First-principles data

| Formula | Symmetry | Method | Remark | Volume [Å³ per atom] |
|---|---|---|---|---|
| CaAlAsO | No. 186 | DFT-r2SCAN | - | 18.5 |
| Mo-Al compound Mo₂Al | No. 164 | PET-MAD-S 1.6 (machine-learned potential) | - | 15.3 |
| copper gold indium antimonide (CuAu₃InSb) | No. 160 | DFT-r2SCAN | - | 19.3 |
| SrCrMn2F8 | Cmmm | DFT-r2SCAN | not the ground state | 14.6 |
| TiNbI6 | C2/m | rev-vdW-DF2 | doubtful | 34.0 |
| Mg₃CdHgSeTe₄ | No. 8 | DFT-r2SCAN | - | 33.0 |
| Mn-Co compound MnCo₂ | No. 63 | MEAM (force field) | - | 11.2 |
| Zr2VMo2Ir | Cmcm | DFT-r2SCAN | - | 17.3 |
| barium radium fluoride (Ba₃RaF₈) | No. 221 | PET-MAD-S 1.6 (machine-learned potential) | - | 20.3 |
| La₆BiSbO₆ | No. 8 | MACE-MPA-0+D3(BJ) (machine-learned potential) | - | 21.7 |
| Ti₃Ir₃SiGe₂ | No. 189 | DFT-r2SCAN | - | 14.9 |
| MgSbAs | No. 36 | PET-OMAD-S (machine-learned potential) | - | 24.5 |
| Fe-Co-Pd compound Fe₅CoPd₄ | No. 47 | DFT-PBEsol | - | 12.8 |
| La-Co-Ir-Rh compound La₂Co₃Ir₃Rh₄ | No. 44 | MACE-MPA-0 (machine-learned potential) | - | 17.0 |
| InBiS | C2/m | r2SCAN+D3(BJ) | - | 30.1 |
| iron chromium selenide (FeCr₂Se₄) | No. 12 | DFT-PBEsol | - | 16.8 |